First-principles data

DFT-PBE run on gallium monosulfide, 2D sheet finished: ionization energy = 6.27 eV
revPBE run on Bi2 In1 Sb3 Te9, 2D sheet (remark: doubtful) finished: ionization energy = 4.89 eV
DFT (LDA) run on ordered PtS0.5Se1.5, 2D sheet, both in-plane lattice constants changed by +2% (remark: doubtful) finished: ionization energy = 5.59 eV
DFT-HSE06 run on Ga1 In1 S1 Se1, 2D sheet (remark: doubtful) finished: ionization energy = 6.84 eV